- OH-terminated α-cristobalite SiO₂(101) with 4.9 OH nm⁻² as single silanols, reaction O-SiH2(NEt2)* + NH3 → O-SiH(NH2)(NEt2)* + H2 (co-reactant's ligand exchange; following O-H* + SiH2(NEt2)2 → O-SiH2(NEt2)* + HNEt2; the grafted Si is bonded to one O of the surface), A_cell = 1.63 nm²: transition-state theory on RPBE//r2SCAN+rVV10 (remark: r2SCAN+rVV10 missed its lab check on barriers; a higher saddle may lie on the way) lg(r/s⁻¹) per vacant site for reaction from the gas phase at 100 °C and 1 Torr -14.3, lg(r/s⁻¹) per vacant site for reaction from the gas phase at 200 °C and 1 Torr -11.0, lg(r/s⁻¹) per vacant site for reaction from the gas phase at 300 °C and 1 Torr -8.8, lg(r/s⁻¹) per vacant site for reaction from the gas phase at 400 °C and 1 Torr -7.2, lg(k/s⁻¹) for passage over the barrier from the adsorbed state at 100 °C -7.6, lg(k/s⁻¹) for passage over the barrier from the adsorbed state at 200 °C -3.5
- reaction Al(C₂H₅)Cl* → AlCl* + C₂H₅* on Al/Cu-terminated θ-CuAl₂(101): rev-vdW-DF2 (remark: this method missed its lab check) ETS − EIS, with the adsorbed reactant as initial state 0.78 eV
- gas-phase dissociative ionization e⁻ + Co(CO)(NO)(NCMe) → Co(CO)(NCMe) + NO⁺ + 2 e⁻, NCMe: acetonitrile: CCSD(T)//ωB97X-D3(BJ) (remark: not checked against measurements; some of this molecule's thresholds have a large triples correction; spin-contaminated) thermodynamic threshold energy at 0 K 10.84 eV
- cubic indium oxide, carbon on the oxygen site next to gallium on the indium site, charge +3, spin 1/2, on the In site with 6 O at a mean 2.19 Å, about C1 symmetry, nucleus: O with 4 In at 2.13 to 2.34 Å, 2.13 Å from the atom with the most spin: DD-PBE0 on HSE06 geometries (remark: probably depends on the cell's size) isotropic part of the ¹⁷O hyperfine tensor -76.7 MHz, ¹⁷O anisotropic HFCC A_aniso (A∥ = A_iso + 2A_aniso) -3.61 MHz, ¹⁷O nuclear quadrupole coupling e²Qq/h 3.16 MHz, integrated spin magnetization in the atom's Voronoi volume 0.037 electrons
- tantalum nitride (P6̄m2, no. 187), (101̄0) cleavage through a layer of substitutional Cr on Ta sites, WC-type, 1/4 Cr per primitive surface cell (2.95 per nm²), neutral, cleavage plane between layers spaced 1.70 Å, one side N-terminated, the other Ta-terminated: r2SCAN+rVV10 on r2SCAN geometries (remark: not checked against measurements; r2SCAN probably overstates the clean faces' magnetism) change in the work of rigid separation from the pure host value, per chromium atom -2.30 eV, rigid-block cohesive strength estimated at the separation of maximum traction in r2SCAN 52.8 GPa, estimated change in peak cohesive stress (σ_max − σ_max,pure)/σ_max,pure at the r2SCAN peak-traction opening -18.7 %
- Si(110), with one H on each top Si atom, then modified (added H: 9.6 per nm²), recoil ejection of H from the surface, kick along the outward normal to the H atom, which has 1 H-Si bond to the surface and is outermost, 1.25 nm² cell at 0 K: r2SCAN (remark: Bader's method divides the host's own bonds unreliably) pre-recoil average Bader net charge of the silicon atoms bonded to it 1.24 e
- AbA–BcB stacking of bilayer WSSe with its Se-W-S sheets in Se-to-Se contact, strain: -4% biaxial, stacking order: bottom → top, anions: uppercase: rev-vdW-DF2 (remark: not checked against measurements; sensitive to the choice of valence shells) d_int (distance between the layers' facing atomic planes) 3.287 angstrom
- dissociation of adsorbed (CH₃)₂NNH₂ to adsorbed N(CH₃)₂ and NH₂ on the Ru(0001) surface with NH preadsorbed at a coverage of 9.8 nm⁻², slab cell with a surface area of 1.02 nm²: harmonic transition-state theory on rev-vdW-DF2 (remark: this method missed its lab check on clean surfaces' barriers; the layer rearranges into a higher form than its reference, and a lower one may exist; may be too fast, as any rise to the separated fragments isn't counted) base-10 logarithm of the forward reaction rate constant in s⁻¹ at 200 °C 3.9, base-10 logarithm of the forward reaction rate constant in s⁻¹ at 300 °C 5.1, base-10 logarithm of the forward reaction rate constant in s⁻¹ at 400 °C 6.0
- GaN (P63mc), interstitial O at the threading edge (a-type) dislocation, Burgers vector 1/3⟨11-20⟩, line along [0001], glide plane (1-100), core structure: 5/7 ring, one defect per 10.4 Å of line: dielectric-dependent r2SCAN hybrid on r2SCAN geometries (remark: the same calculation in r2SCAN missed its lab check in Si) segregation energy to the dislocation for charge state 0, sign chosen so that positive means attraction 4.18 eV
- the gas-phase dissociative ionization e⁻ + Ni(vtms)(CO)3 → Ni(vtms)(CO)2 + CO⁺ + 2 e⁻, vtms: vinyltrimethylsilane: ωB97M-V//ωB97X-D3(BJ) (remark: not checked against measurements) thermodynamic threshold energy at 0 K 14.77 eV
- interstitial H near the interface of amorphous HfO2 on amorphous Al2O3, 1.1 Å into the amorphous Al2O3 from interface 1, bonded to 1 O at charge +1, bonded to 1 Al + 1 Hf at charge -1: HISS (remark: one site in one model; shallow levels aren't counted; its depth differs with its charge) lowest-formation-energy charge state with the Fermi level at the valence band edge of amorphous HfO₂ 1 e, thermodynamically stable charge state for EF at the a-HfO₂ CBM -1 e
- indium gallium oxide (amorphous, 3 In per 1 Ga), O atom (bonded to 4 In at 2.10 to 2.28 Å), sample 6, generated by quenching, no defect introduced: r2SCAN with semicore states (remark: such values missed their lab check; a learned potential made the glass) C_Q (e²qQ/h) of ¹⁷O 2.70 MHz